DFT results

Task: estimate the r2SCAN meta-GGA result for a Sb atom occupying a Ga lattice site (Sb_Ga) in hexagonal GaN (net spin 1 μB at charge +1 and 0 μB at charge 0) (remark: such values missed their lab check).
Answer: relaxation energy (charge +1, from the geometry of charge 0) 1.28 eV

Task: estimate the r2SCAN meta-GGA result for the H-Fe pair (H_i–Fe_i) in diamond cubic Si in #227 (net spin 2 μB at charge +1 and 3 μB at charge 0, in a metastable form at charge 0) (remark: such values missed their lab check).
Answer: relaxation energy (charge +1, from the geometry of charge 0) 0.57 eV

Task: estimate the HISS result for Fe on Al's site in α-Al2O3 in R-3c (net spin 3 μB at charge +2 and 2 μB at charge +1) (remark: such values missed their lab check).
Answer: relaxation energy (charge +2, from the geometry of charge +1) 0.89 eV, Huang Rhys factor (charge +2, from the geometry of charge +1) 11, effective phonon energy (charge +2, along the +2/+1 configuration coordinate) 71 meV, relaxation energy (charge +1, from the geometry of charge +2) 0.95 eV, Huang Rhys factor (charge +1, from the geometry of charge +2) 11 and effective phonon energy (charge +1, along the +2/+1 configuration coordinate) 76 meV

Q: What does HSE06 hybrid DFT give for the O vacancy (V_O) in β-Ga2O3 in #12 (on the O site with 3 Ga neighbours at a mean 1.87 Å, net spin 1 μB at charge +1 and 0 μB at charge 0, in a metastable form at charge +1) (remark: one charge is never the lowest (negative U); such values missed their lab check)?
A: The relaxation energy (charge +1, from the geometry of charge 0) is 1.25 eV, the Huang Rhys factor (charge +1, from the geometry of charge 0) is 42, the effective phonon energy (charge +1, along the +1/0 configuration coordinate) is 25 meV, the relaxation energy (charge 0, from the geometry of charge +1) is 1.40 eV, the Huang Rhys factor (charge 0, from the geometry of charge +1) is 39 and the effective phonon energy (charge 0, along the +1/0 configuration coordinate) is 31 meV.

Task: estimate the r2SCAN meta-GGA result for a Rh interstitial (Rh_i) in monoclinic HfO2 in #14 (net spin 1 μB at charge +2 and 0 μB at charge +1) (remark: such values missed their lab check).
Answer: relaxation energy (charge +2, from the geometry of charge +1) 0.85 eV, Huang Rhys factor (charge +2, from the geometry of charge +1) 24, effective phonon energy (charge +2, along the +2/+1 configuration coordinate) 28 meV, relaxation energy (charge +1, from the geometry of charge +2) 0.93 eV, Huang Rhys factor (charge +1, from the geometry of charge +2) 24 and effective phonon energy (charge +1, along the +2/+1 configuration coordinate) 31 meV

Task: estimate the HSE06 hybrid DFT result for a W atom occupying a Sn lattice site (W_Sn) in rutile O2Sn (net spin 0 μB at charge +2 and 1 μB at charge +1) (remark: such values missed their lab check).
Answer: relaxation energy (charge +2, from the geometry of charge +1) 0.88 eV, Huang Rhys factor (charge +2, from the geometry of charge +1) 19, effective phonon energy (charge +2, along the +2/+1 configuration coordinate) 37 meV, relaxation energy (charge +1, from the geometry of charge +2) 0.86 eV, Huang Rhys factor (charge +1, from the geometry of charge +2) 19 and effective phonon energy (charge +1, along the +2/+1 configuration coordinate) 37 meV

Q: What does DD-r2SCAN give for an Y atom occupying a Hf lattice site (Y_Hf) in HfO4Zr in #7 (net spin 1 μB at charge 0 and 0 μB at charge -1) (remark: the same atoms are lower as another defect; from an extrapolated curve; such values missed their lab check)?
A: The relaxation energy (charge 0, from the geometry of charge -1) is 1.11 eV and the Huang Rhys factor (charge 0, from the geometry of charge -1) is 34.

Task: estimate the HISS result for the vacancy-Al pair (V_O–Al_Ga) in GaInO4Zn in #10 (with its cations ordered, on the O site with 1 Ga + 3 In neighbours at a mean 2.15 Å, net spin 0 μB at charge +2 and 1 μB at charge +1) (remark: one charge is never the lowest (negative U); the pair isn't bound at some charges; such values missed their lab check).
Answer: relaxation energy (charge +2, from the geometry of charge +1) 1.15 eV, Huang Rhys factor (charge +2, from the geometry of charge +1) 42, effective phonon energy (charge +2, along the +2/+1 configuration coordinate) 23 meV, effective phonon energy (charge +1, along the +2/+1 configuration coordinate) 22 meV and emission width at 0 K (hole capture at charge +1) 0.47 eV

Q: What does HISS give for a Na interstitial (Na_i) in α-quartz O2Si in #154 (net spin 0 μB at charge +1 and 1 μB at charge 0) (remark: one charge is never the lowest (negative U); from an extrapolated curve; such values missed their lab check)?
A: The relaxation energy (charge 0, from the geometry of charge +1) is 3.34 eV.

Q: What does HSE06 hybrid DFT give for an As atom occupying a N lattice site (As_N) in beta-N4Si3 in #176 (on the N site with 3 Si neighbours at a mean 1.73 Å, net spin 0 μB at charge +2 and 1 μB at charge +1) (remark: one charge is never the lowest (negative U); such values missed their lab check)?
A: The relaxation energy (charge +2, from the geometry of charge +1) is 1.26 eV, the Huang Rhys factor (charge +2, from the geometry of charge +1) is 29, the effective phonon energy (charge +2, along the +2/+1 configuration coordinate) is 39 meV, the relaxation energy (charge +1, from the geometry of charge +2) is 1.83 eV, the Huang Rhys factor (charge +1, from the geometry of charge +2) is 71 and the effective phonon energy (charge +1, along the +2/+1 configuration coordinate) is 23 meV.

Q: What does r2SCAN meta-GGA give for an Os atom occupying a Si lattice site (Os_Si) in 4H-CSi in #186 (on the quasi-cubic site of Si, net spin 2 μB at charge +2 and 1 μB at charge +1) (remark: such values missed their lab check)?
A: The relaxation energy (charge +2, from the geometry of charge +1) is 0.23 eV, the Huang Rhys factor (charge +2, from the geometry of charge +1) is 2.8, the effective phonon energy (charge +2, along the +2/+1 configuration coordinate) is 68 meV, the relaxation energy (charge +1, from the geometry of charge +2) is 0.23 eV, the Huang Rhys factor (charge +1, from the geometry of charge +2) is 2.8 and the effective phonon energy (charge +1, along the +2/+1 configuration coordinate) is 69 meV.

Task: estimate the HSE06 hybrid DFT result for the Zn vacancy (V_Zn) in B4 OZn (net spin 2 μB at charge 0 and 1 μB at charge -1) (remark: such values missed their lab check).
Answer: relaxation energy (charge 0, from the geometry of charge -1) 0.53 eV, Huang Rhys factor (charge 0, from the geometry of charge -1) 16, effective phonon energy (charge 0, along the 0/-1 configuration coordinate) 25 meV, relaxation energy (charge -1, from the geometry of charge 0) 0.73 eV, Huang Rhys factor (charge -1, from the geometry of charge 0) 20 and effective phonon energy (charge -1, along the 0/-1 configuration coordinate) 31 meV

Task: estimate the HSE06 hybrid DFT result for Hf on As's site in monoclinic As2Se3 in P21/c (on the 4e site with 3 Se neighbours at a mean 2.42 Å) (remark: a charge may not be stable; unreliable, as a larger cell changes the relaxation energy greatly; this method missed its lab check on levels).
Answer: relaxation energy (hole capture at charge 0) 0.59 eV and mean phonon energy (hole capture at charge 0) 12 meV

Task: estimate the HSE06 hybrid DFT result for Ni on a lattice site (Ni_C) in C in #227 (net spin 3 μB at charge -1 and 2 μB at charge -2) (remark: such values missed their lab check).
Answer: relaxation energy (charge -1, from the geometry of charge -2) 0.21 eV, Huang Rhys factor (charge -1, from the geometry of charge -2) 4.6, effective phonon energy (charge -1, along the -1/-2 configuration coordinate) 44 meV, relaxation energy (charge -2, from the geometry of charge -1) 0.19 eV, Huang Rhys factor (charge -2, from the geometry of charge -1) 4.3 and effective phonon energy (charge -2, along the -1/-2 configuration coordinate) 43 meV

Q: What does HSE06 hybrid DFT give for a H interstitial (H_i) in monoclinic O2Zr (net spin 1 μB at charge 0 and 0 μB at charge -1, in a metastable form at charge -1) (remark: one charge is never the lowest (negative U); a lower electronic state was found; such values missed their lab check)?
A: The relaxation energy (charge 0, from the geometry of charge -1) is 0.67 eV, the Huang Rhys factor (charge 0, from the geometry of charge -1) is 14, the effective phonon energy (charge 0, along the 0/-1 configuration coordinate) is 37 meV, the relaxation energy (charge -1, from the geometry of charge 0) is 0.46 eV, the Huang Rhys factor (charge -1, from the geometry of charge 0) is 8.8 and the effective phonon energy (charge -1, along the 0/-1 configuration coordinate) is 34 meV.

Task: estimate the HISS result for a Ge atom occupying an Al lattice site (Ge_Al) in 2H-AlN (net spin 0 μB at charge +1 and 1 μB at charge 0) (remark: one charge is never the lowest (negative U); such values missed their lab check).
Answer: relaxation energy (charge +1, from the geometry of charge 0) 1.72 eV, Huang Rhys factor (charge +1, from the geometry of charge 0) 33, effective phonon energy (charge +1, along the +1/0 configuration coordinate) 48 meV, effective phonon energy (charge 0, along the +1/0 configuration coordinate) 45 meV and emission width at 0 K (hole capture at charge 0) 0.71 eV